RbKPdBr4 in Pmmm, neutral V_K, periodic cell with 28 atoms by r2SCAN meta-GGA -> mean outward NN displacement Δr around the defect 0.057 Å, largest displacement magnitude among host-lattice atoms 0.115 Å
Y3ScPd8Cu4 in Immm by SevenNet-l3i5 (machine-learned potential) -> speed of sound (shear waves, polycrystal) 1.821 km s⁻¹, elastic-constant Debye temperature T_D 237.9 K
WMo2SnS8 in P3m1, neutral V_S (site 1 of 8), periodic cell with 36 atoms by rVV10 (remark: doubtful: the cells may differ in a second way, such as a distortion that only some of them made, so their differences needn't come from the stated change) -> average DOS within approximately ±0.4 eV of the Fermi level 0.073 states/eV per atom
chalcopyrite ZnGeP2 in I-42d, Mg substituting for Zn, 1 in 8 by r²SCAN+SOC -> computed largest E_g near the Fermi energy 1.464 eV, computed energy separation between the highest filled and lowest empty states 1.464 eV; vs measured: undoped ZnGeP2 (chalcopyrite, I-42d): band gap = 2.2 eV (0 K, direct)